Calculations on BaPtGaSn2 (Imm2) with DFT (r2SCAN) yield a lowest zone-centre optic mode frequency (negative when imaginary) of 35.62 1/cm.